## Y2H3Se (P4/nmm)
r2SCAN+rVV10 results
formation energy: -1.2 eV per atom

## LaRhCuSn2 (P4/nmm)
r²SCAN results
formation energy: -0.7 eV per atom

## ZnIn2Ga2O7 (P63mc), (10-10) face
r²SCAN results
surface energy: 1.2 J/m²

## h-zirconium ruthenium phosphide (P-62m), (11-21) face
RPBE results
remark: on the ZrP side of (11−21), nearest to Zr
energy of N2's fragments side by side in RPBE: -1.12 eV